First-principles data

## MnFePBr [Pmm2], freestanding sheet, 2L
rVV10 results
⟨dNN⟩: 2.342 Å
thickness between the outermost atoms: 9.112 Å
average layer spacing d_avg: 5.866 Å

## HfTiO4(100) surface [C2/m], 10.1-Å-thick slab
DFT-PBEsol results
⟨dNN⟩: 1.938 Å
height difference between the highest and lowest nuclei in the film: 8.440 Å
minimum distance between any two atoms: 1.875 Å